Simulation summary

We ran WC on Ru2CuAl3 in P4/mmm and found that its V/N is 13.2 A^3/atom.